Computed values

We ran r²SCAN+rVV10 on HfTeSe (space group P2₁/m, monoclinic) and found that its interband transition threshold is 0.98 eV, its solar energy absorption of an opaque layer is 59 %, its visible transmittance T_vis at a film thickness of 10 nm is 35 %, its bandwidth of hyperbolic dispersion is 0.00 eV and its ⟨ε2^inter⟩ (800–2500 nm) is 3.3.

We ran r2SCAN on Cu₆TiMoSe₈ (space group P-42m, tetragonal) and found that its interband transition threshold is 0.41 eV, its solar energy absorption of an opaque layer is 69 %, its visible transmittance T_vis at a film thickness of 10 nm is 54 %, its bandwidth of hyperbolic dispersion is 0.00 eV and its ⟨ε2^inter⟩ (800–2500 nm) is 5.2.

When BiInS₂ (space group C2/m, monoclinic) is calculated with r²SCAN+rVV10, the interband transition threshold is 0.64 eV, the solar energy absorption of an opaque layer is 66 %, the visible transmittance T_vis at a film thickness of 10 nm is 44 %, the bandwidth of hyperbolic dispersion is 0.00 eV and the ⟨ε2^inter⟩ (800–2500 nm) is 1.8.

We ran r2SCAN on YSeS (space group P2₁/c, monoclinic) and found that its interband transition threshold is 1.11 eV, its solar energy absorption of an opaque layer is 60 %, its visible transmittance T_vis at a film thickness of 10 nm is 39 %, its bandwidth of hyperbolic dispersion is 0.04 eV and its ⟨ε2^inter⟩ (800–2500 nm) is 6.0.

When PdSi₄P₄ (space group P1, triclinic) is calculated with r2SCAN, the interband transition threshold is 0.37 eV, the solar energy absorption of an opaque layer is 57 %, the visible transmittance T_vis at a film thickness of 10 nm is 29 %, the bandwidth of hyperbolic dispersion is 0.00 eV and the ⟨ε2^inter⟩ (800–2500 nm) is 9.7.

When Lu2Nb2O7 (space group Fd-3m) is calculated with r2SCAN, the interband transition threshold is 0.40 eV, the solar energy absorption of an opaque layer is 82 %, the visible transmittance T_vis at a film thickness of 10 nm is 80 % and the ⟨ε2^inter⟩ (800–2500 nm) is 2.9.

When TmScIn₂Te₄ (space group P2/m, monoclinic) is calculated with r²SCAN+rVV10, the interband transition threshold is 1.26 eV, the solar energy absorption of an opaque layer is 62 %, the visible transmittance T_vis at a film thickness of 10 nm is 33 %, the bandwidth of hyperbolic dispersion is 0.00 eV and the ⟨ε2^inter⟩ (800–2500 nm) is 0.83.

We ran r2SCAN on PtRuO4 (space group Cmmm) and found that its interband transition threshold is 0.39 eV, its solar energy absorption of an opaque layer is 63 %, its visible transmittance T_vis at a film thickness of 10 nm is 42 %, its bandwidth of hyperbolic dispersion is 0.00 eV and its ⟨ε2^inter⟩ (800–2500 nm) is 7.6.

We ran r2SCAN on Ca₄HgSn₂ (space group R-3m, rhombohedral) and found that its interband transition threshold is 0.68 eV, its solar energy absorption of an opaque layer is 46 %, its visible transmittance T_vis at a film thickness of 10 nm is 22 %, its bandwidth of hyperbolic dispersion is 0.00 eV and its ⟨ε2^inter⟩ (800–2500 nm) is 15.

We ran r2SCAN on NbCoRhGa (space group F-43m, cubic) and found that its interband transition threshold is 0.71 eV, its solar energy absorption of an opaque layer is 46 %, its visible transmittance T_vis at a film thickness of 10 nm is 13 % and its ⟨ε2^inter⟩ (800–2500 nm) is 14.

When LaAs2P3 (space group P21/m) is calculated with r2SCAN, the interband transition threshold is 0.76 eV, the solar energy absorption of an opaque layer is 60 %, the visible transmittance T_vis at a film thickness of 10 nm is 31 %, the bandwidth of hyperbolic dispersion is 0.00 eV and the ⟨ε2^inter⟩ (800–2500 nm) is 2.1.

We ran r²SCAN+rVV10 on Ba₃Ca₂As₄ (space group C2/m, monoclinic) and found that its interband transition threshold is 0.35 eV, its solar energy absorption of an opaque layer is 70 %, its visible transmittance T_vis at a film thickness of 10 nm is 48 %, its bandwidth of hyperbolic dispersion is 0.00 eV and its ⟨ε2^inter⟩ (800–2500 nm) is 0.84.

When Ba₂CuAs₂ (space group C2/m, monoclinic) is calculated with r²SCAN+rVV10, the interband transition threshold is 0.81 eV, the solar energy absorption of an opaque layer is 61 %, the visible transmittance T_vis at a film thickness of 10 nm is 32 %, the bandwidth of hyperbolic dispersion is 0.00 eV and the ⟨ε2^inter⟩ (800–2500 nm) is 2.8.

When ZrTeS (space group P3m1, trigonal) is calculated with r²SCAN+rVV10, the interband transition threshold is 0.47 eV, the localized surface plasmon resonance quality factor −ε1/ε2 at 633 nm is 0.06, the solar energy absorption of an opaque layer is 59 %, the visible transmittance T_vis at a film thickness of 10 nm is 50 %, the bandwidth of hyperbolic dispersion is 0.00 eV and the ⟨ε2^inter⟩ (800–2500 nm) is 10.

We ran r2SCAN on CaTaNb₂O₈ (space group Cmmm, orthorhombic) and found that its interband transition threshold is 0.47 eV, its solar energy absorption of an opaque layer is 80 %, its visible transmittance T_vis at a film thickness of 10 nm is 93 %, its bandwidth of hyperbolic dispersion is 0.00 eV and its ⟨ε2^inter⟩ (800–2500 nm) is 4.4.

When hexagonal TmH₃ (space group P-3c1, trigonal) is calculated with r2SCAN, the interband transition threshold is 2.12 eV, the solar energy absorption of an opaque layer is 77 %, the visible transmittance T_vis at a film thickness of 10 nm is 75 %, the bandwidth of hyperbolic dispersion is 0.00 eV and the ⟨ε2^inter⟩ (800–2500 nm) is 0.00.

When Ba₃Pd₄Au₄ (space group I-43m, cubic) is calculated with r2SCAN, the interband transition threshold is 0.45 eV, the localized surface plasmon resonance quality factor −ε1/ε2 at 633 nm is 0.16, the solar energy absorption of an opaque layer is 46 %, the visible transmittance T_vis at a film thickness of 10 nm is 28 % and the ⟨ε2^inter⟩ (800–2500 nm) is 25.

We ran r²SCAN+rVV10 on HfSnSe4 (space group C2/m) and found that its interband transition threshold is 0.78 eV, its solar energy absorption of an opaque layer is 68 %, its visible transmittance T_vis at a film thickness of 10 nm is 48 %, its bandwidth of hyperbolic dispersion is 0.00 eV and its ⟨ε2^inter⟩ (800–2500 nm) is 2.7.

We ran r²SCAN+rVV10 on MgIn₄GeSe₈ (space group R3m, rhombohedral) and found that its interband transition threshold is 1.33 eV, its solar energy absorption of an opaque layer is 71 %, its visible transmittance T_vis at a film thickness of 10 nm is 55 %, its bandwidth of hyperbolic dispersion is 0.00 eV and its ⟨ε2^inter⟩ (800–2500 nm) is 0.49.

We ran r2SCAN on ReN₂ (space group P2₁/c, monoclinic) and found that its interband transition threshold is 0.65 eV, its solar energy absorption of an opaque layer is 55 %, its visible transmittance T_vis at a film thickness of 10 nm is 21 %, its bandwidth of hyperbolic dispersion is 0.00 eV and its ⟨ε2^inter⟩ (800–2500 nm) is 4.3.

When Ca₃Mg₄Si₄ (space group Immm, orthorhombic) is calculated with r2SCAN, the interband transition threshold is 0.37 eV, the solar energy absorption of an opaque layer is 53 %, the visible transmittance T_vis at a film thickness of 10 nm is 15 %, the bandwidth of hyperbolic dispersion is 0.13 eV and the ⟨ε2^inter⟩ (800–2500 nm) is 2.5.

We ran r2SCAN on CaCuSb (space group P6₃/mmc, hexagonal) and found that its interband transition threshold is 1.42 eV, its solar energy absorption of an opaque layer is 54 %, its visible transmittance T_vis at a film thickness of 10 nm is 16 %, its bandwidth of hyperbolic dispersion is 0.00 eV and its ⟨ε2^inter⟩ (800–2500 nm) is 0.33.

When Ba2SrB18 (space group P4/mmm) is calculated with r2SCAN, the interband transition threshold is 1.92 eV, the solar energy absorption of an opaque layer is 72 %, the visible transmittance T_vis at a film thickness of 10 nm is 56 %, the bandwidth of hyperbolic dispersion is 0.00 eV and the ⟨ε2^inter⟩ (800–2500 nm) is 0.04.

We ran r2SCAN on RbAmO₂ (space group P6₃/mmc, hexagonal) and found that its interband transition threshold is 0.76 eV, its solar energy absorption of an opaque layer is 85 %, its visible transmittance T_vis at a film thickness of 10 nm is 84 %, its bandwidth of hyperbolic dispersion is 0.00 eV and its ⟨ε2^inter⟩ (800–2500 nm) is 1.8.